crystal; space group; functional; remark; mixing energy relative to WO3 and MoO3 in the P4/nmm structure [meV atom⁻¹]
ordered Mo0.5W0.5O3; P4mm; CHGNet 0.3.0 (machine-learned potential); doubtful: the cell and its end members may not have kept one structure; 1.368